According to transition-state theory on r²SCAN+rVV10, the reaction HfCl4 → HfCl3* + Cl* at a full inhibitor layer of benzoic acid (bound by PhCOOH + OH* → C7H5O2* + H2O; 5.0 per nm²) on a-HfO2 (6.7 OH/nm²) (1.19 nm² cell, gas at 10 Pa) (remark: not checked against measurements; a higher saddle may lie on the way; one patch of a glass that a learned potential made; the product can fall back, so it assumes a further step that takes 1 s; with estimated vibrations) has a log10 of the site-normalised net rate (s⁻¹) at 150 °C, parallel reactions not considered of -36.8, a log10 of the site-normalised net rate (s⁻¹) at 250 °C, parallel reactions not considered of -32.3 and a log10 of the site-normalised net rate (s⁻¹) at 350 °C, parallel reactions not considered of -29.3.
At the optB88-vdW//r²SCAN+rVV10 level, Mo(CO)6 adsorbed on a full inhibitor layer of acetylacetone (enol) (bound by Hacac → C5H7O2* + ½ H2; 3.4 per nm²), less one molecule per cell, on bare TiN(100) surface (1.78 nm² cell) (remark: not checked against measurements) shows an adsorption energy for molecular (undissociated) adsorption, negative if favourable of -0.53 eV.
According to rev-vdW-DF2//r²SCAN+rVV10, the reaction O-H* + MoCl5 → O-MoCl4* + HCl at a full inhibitor layer of (dimethylamino)dimethyl(3,3,3-trifluoropropyl)silane (bound by SiMe2(C2H4CF3)(NMe2) + H* → SiC5H10F3* + C2H7N; 2.1 per nm²), less one molecule per cell, on a-SiO2 (4.1 OH/nm²) (1.45 nm² cell) (remark: not checked against measurements; one patch of a glass that a learned potential made; the slab has a lower form) has an ETS − E(separated reactants) of 0.09 eV, an Ea from the adsorbed state of 0.80 eV, a TS energy on the inhibited surface relative to that on the uninhibited surface, each at its best site of 0.40 eV, an energy change of reaction from isolated reactants to adsorbed products of -0.30 eV and a reaction energy between isolated reactants and isolated products of -0.28 eV.
At the optB88-vdW//r²SCAN+rVV10 level, the reaction C6H9* + H2O → BuCCH + OH* at a full inhibitor layer of 1-hexyne (bound by BuCCH → C6H9* + ½ H2; 6.1 per nm²) on clean Cu(111) (1.48 nm² cell) (remark: r2SCAN+rVV10 missed its lab check on layers' densities and losses; includes a rearrangement of the surface) shows an Ea from the adsorbed state of 0.91 eV.
At the r²SCAN+rVV10 level, MoF6 adsorbed on a full inhibitor layer of (dimethylamino)trimethylsilane (bound by SiMe3(NMe2) → SiC5H14N* + ½ H2; 2.0 per nm²), less one molecule per cell, on bare W(110) (1.48 nm² cell) shows a shortest adsorbate–surface F–W distance (F of the adsorbate, W of the surface) of 2.07 Å, a vertical position of the precursor's Mo atom relative to the topmost non-hydrogen atom of the unperturbed layer, positive above of -1.4 Å and a sum of the Bader net atomic charges over the adsorbed molecule of -1.70 e.
According to transition-state theory on optB88-vdW//r²SCAN+rVV10, (1,3-cyclohexadiene)(methylcyclopentadienyl)iridium adsorbed on clean Ru(0001) (1.01 nm² cell, gas at 10 Pa) (remark: not checked against measurements; crowded by its periodic images; the adsorbed molecule has a nearly broken bond) has a log₁₀ of the equilibrium fractional surface coverage of the undissociated molecule at 250 °C, reactions excluded of 0.0.
At the transition-state theory on rev-vdW-DF2//r²SCAN+rVV10 level, the reaction AlCl3 → AlCl3* (between the inhibitors) at a full inhibitor layer of butanethiol (bound by BuSH → C4H9S* + ½ H2; 5.9 per nm²), less one molecule per cell, on bare Mo(110) (1.54 nm² cell, gas at 10 Pa) (remark: not checked against measurements; from a constrained structure, not a true saddle; the top may be a constrained point on the way into the layer; with estimated vibrations) shows a log10 of the site-normalised net rate (s⁻¹) at 150 °C, parallel reactions not considered of -2.6, a log10 of the site-normalised net rate (s⁻¹) at 250 °C, parallel reactions not considered of -2.1 and a log10 of the site-normalised net rate (s⁻¹) at 350 °C, parallel reactions not considered of -1.7.
According to transition-state theory on optB88-vdW//r²SCAN+rVV10, H2 adsorbed on β-Si3N4(0001) with 6.0 OH and 6.0 NH per nm², carrying the product of O-H* + Ru(cymene)(chd) → O-Ru(cymene)(chd·H)* (1.50 nm² cell, gas at 10 Pa) (remark: not checked against measurements; the slab has a lower form) has a log₁₀ of the equilibrium fractional surface coverage of the undissociated molecule at 250 °C, reactions excluded of -7.6.
At the r²SCAN+rVV10 level, the reaction Ru(EtCp)2 → C14H17Ru* + H* (by C-H scission; Ru(EtCp)2 = bis(ethylcyclopentadienyl)ruthenium) at a full inhibitor layer of butylphosphonic acid (bound by BuPO3H2 → PC4H10O3* + ½ H2; 5.4 per nm²), less one molecule per cell, on bare Co(0001) (1.47 nm² cell) shows a d(C–H) of the reacting pair at the TS of 1.76 Å, a d(H–Co) of the reacting pair at the TS of 1.58 Å and a d(C–Co) of the reacting pair at the TS of 2.22 Å.
According to r²SCAN+rVV10, the reaction WOCl4 → WOCl3* + Cl* at a full inhibitor layer of aniline (bound by aniline + OH* → C6H6N* + H2O; 4.5 per nm²), less one molecule per cell, on a-Al2O3 (7.2 OH/nm²) (1.11 nm² cell) (remark: not checked against measurements; one patch of a glass that a learned potential made; the slab has a lower form) has an energy change of reaction from isolated reactants to adsorbed products of 1.17 eV.
At the optB88-vdW//r²SCAN+rVV10 level, the reaction Ru(tmm)(CO)3 → Ru(tmm)(CO)2* + CO (Ru(tmm)(CO)3 = tricarbonyl(trimethylenemethane)ruthenium) at a full inhibitor layer of pyridine (bound by pyridine → C5H4N* + H*; 2.0 per nm²) on amorphous MoO3 with 4.1 OH/nm² (model of the native oxide on Mo) (1.46 nm² cell) (remark: not checked against measurements; its electronic state is in doubt; one patch of a glass that a learned potential made) shows an ETS − E(separated reactants) of 0.58 eV, a TS energy on the inhibited surface relative to that on the uninhibited surface, each at its best site of 0.09 eV, an energy change of reaction from isolated reactants to adsorbed products of 0.28 eV and a reaction energy between isolated reactants and isolated products of 0.71 eV.